PBEsol gives MnPd4In5 (space group P4/mmm) a magnetic moment of 0.31 μB/atom.
PBEsol gives Rh4Sb4SeS3 (space group R3) (+1.5% isotropic strain within the (0001) plane) a V/N of 18.7 A^3/atom.